formula; case; method; d(H–F) for the bond formed by the reaction [Å]; Mayer bond order (MBO) of the H–F bond created during the reaction
the reactant complex of the gas-phase protolysis GaF3 + (CH3)2NNH2 → Ga(CH3N(CH3)NH)F2 + HF; singlet; ωB97X-D3(BJ); 2.58; 0.00